DFT results

r2SCAN meta-GGA gives ZrAsO4 in #8 an avg. on-site spring constant k of Zr of 369 N/m, an avg. on-site spring constant k of As of 613 N/m and an avg. on-site spring constant k of O of 255 N/m.

r2SCAN meta-GGA gives tau-ZrH2P2O8 an avg. on-site spring constant k of Zr of 415 N/m, an avg. on-site spring constant k of H of 270 N/m, an avg. on-site spring constant k of P of 1050 N/m and an avg. on-site spring constant k of O of 401 N/m.

r2SCAN+rVV10 predicts that SnS2C2N2 in #2 has an avg. on-site spring constant k of Sn of 103 N/m, an avg. on-site spring constant k of C of 754 N/m, an avg. on-site spring constant k of N of 602 N/m and an avg. on-site spring constant k of S of 226 N/m.

r2SCAN+rVV10 gives ZnMgTeSe in #160 an avg. on-site spring constant k of Mg of 90 N/m, an avg. on-site spring constant k of Zn of 93 N/m, an avg. on-site spring constant k of Te of 121 N/m and an avg. on-site spring constant k of Se of 115 N/m.

r2SCAN+U predicts that GaFeSr2O5 in #36 has an avg. on-site spring constant k of Sr of 135 N/m, an avg. on-site spring constant k of Fe of 229 N/m, an avg. on-site spring constant k of Ga of 354 N/m and an avg. on-site spring constant k of O of 172 N/m.

r2SCAN+U predicts that GdCrTeO6 in P-31c has an avg. on-site spring constant k of Gd of 171 N/m, an avg. on-site spring constant k of Cr of 397 N/m, an avg. on-site spring constant k of Te of 747 N/m and an avg. on-site spring constant k of O of 234 N/m.

r2SCAN meta-GGA predicts that Dy2S3 in Pnma has an avg. on-site spring constant k of Dy of 134 N/m and an avg. on-site spring constant k of S of 117 N/m.

r2SCAN meta-GGA predicts that MnCu2AgSe4 in #121 has an avg. on-site spring constant k of Ag of 58 N/m, an avg. on-site spring constant k of Cu of 82 N/m, an avg. on-site spring constant k of Mn of 138 N/m and an avg. on-site spring constant k of Se of 109 N/m.

r2SCAN+rVV10 predicts that CaAuBi in F-43m has an avg. on-site spring constant k of Ca of 76 N/m, an avg. on-site spring constant k of Au of 69 N/m and an avg. on-site spring constant k of Bi of 94 N/m.

r2SCAN+U gives Sr6FeIr2O12 in C2/m an avg. on-site spring constant k of Sr of 105 N/m, an avg. on-site spring constant k of Fe of 223 N/m, an avg. on-site spring constant k of Ir of 683 N/m and an avg. on-site spring constant k of O of 162 N/m.

r2SCAN meta-GGA gives CaGa2O4 in Fd-3m an avg. on-site spring constant k of Ca of 211 N/m, an avg. on-site spring constant k of Ga of 241 N/m and an avg. on-site spring constant k of O of 201 N/m.

r2SCAN+rVV10 gives GeSi2As3 in #12 an avg. on-site spring constant k of Ge of 193 N/m, an avg. on-site spring constant k of Si of 219 N/m and an avg. on-site spring constant k of As of 161 N/m.

r2SCAN+rVV10 gives ReO3Cl in #14 an avg. on-site spring constant k of Re of 1154 N/m, an avg. on-site spring constant k of O of 337 N/m and an avg. on-site spring constant k of Cl of 131 N/m.

r2SCAN meta-GGA predicts that RuAlSrO6 in #149 has an avg. on-site spring constant k of Sr of 79 N/m, an avg. on-site spring constant k of Al of 290 N/m, an avg. on-site spring constant k of Ru of 653 N/m and an avg. on-site spring constant k of O of 219 N/m.

r2SCAN meta-GGA predicts that Cu2MgO4 in I41/amd has an avg. on-site spring constant k of Cu of 442 N/m, an avg. on-site spring constant k of Mg of 176 N/m and an avg. on-site spring constant k of O of 240 N/m.

r2SCAN+U predicts that CrInSbO6 in #102 has an avg. on-site spring constant k of In of 292 N/m, an avg. on-site spring constant k of Cr of 369 N/m, an avg. on-site spring constant k of Sb of 498 N/m and an avg. on-site spring constant k of O of 226 N/m.